Simulation summary

formula  space group  theory  remark  cell volume per atom [Å^3/atom]
Np4SO3  Pm-3m, No. 221  LDA+U  doubtful  16.7